First-principles data

[r2SCAN+rVV10] HfZrSe2 (Pmmn): bulk elastic modulus = 125 GPa
[DFT-r2SCAN] AlAsO4 (P-42_1m): shear modulus = 156 GPa, E-modulus = 383 GPa
[DFT-r2SCAN] Mn5CoGe2 (Amm2), (001) surface: E_surf = 1.3 J/m²
[r2SCAN+U] LiNi3O4 (I4_1): E_form = -1.3 eV atom⁻¹
[DFT-r2SCAN] Sr2YAlO5 (Pbcm): E_form = -3.4 eV atom⁻¹
[DFT-r2SCAN] InGa2AlO6 (R3): ρ = 6.26 g/cc, energy relative to competing phases = 57 meV per atom, cohesion energy = 5.15 eV atom⁻¹
[a learned potential, harmonic, on a structure that the potential relaxed and DFT didn't] Sr3Y2Si3 (Pc): MLIP-predicted lowest ω_opt(Γ) (< 0 if imaginary) = 21 cm^-1, highest Γ-point phonon frequency without LO-TO splitting (machine-learning potential) = 340 cm^-1, phonon ω_min over cell-doubling q (ML potential, < 0 if imaginary) = 10 cm^-1, most negative phonon frequency (MLIP, 0 if no imaginary modes) = 0 cm^-1, highest phonon wavenumber calculated with a machine-learning force field = 342 cm^-1, average vibrational frequency calculated with a machine-learned force field = 152 cm^-1
[r2SCAN+rVV10] Cr2GeTe3 (P6_3/mmc): E_form = -0.2 eV atom⁻¹
[DFT-r2SCAN] NaSrP (Pnma), (011)-oriented surface: E_surf = 0.7 J/m²
[r2SCAN+rVV10] InAlSe2 (I-42d): volume per atom = 27 Å³/atom
[DFT-r2SCAN] AgZnAlO3 (P2_1): net magnetic moment μ = 0.0 Bohr magnetons per atom
[r2SCAN+rVV10] ZnSn2SiO5 (P2_1/c): E_form = -2.0 eV atom⁻¹
[DFT-r2SCAN] PtAgC (C2/m): volume per atom = 14 Å³/atom
[DFT-r2SCAN] Mo3Fe2C (P4_132), (100)-oriented surface: E_surf = 2.7 J/m²
[r2SCAN+rVV10] MgBeSe2 (P2/m): volume per atom = 19 Å³/atom
[r2SCAN+rVV10] MoCr2Mn2 (I4/mmm), (101)-oriented surface: E_surf = 2.6 J/m²